C/InP(110) (single adatom, bare surface); rev-vdW-DF2 (remark: not checked against measurements; the adatom is only metastable, as it can enter the surface; the adatom is metastable, as it's lower once it enters or rearranges the surface); energy of adsorption from the free atom (negative for stable adsorption): -4.330 eV
a single Mn adatom on monolayer 1T-SnS2; rev-vdW-DF2 (remark: the same calculation in r2SCAN+rVV10 missed its lab check on metal adatoms; a closer site of lower spin may have been missed); energy of adsorption from the free atom (negative for stable adsorption): -3.537 eV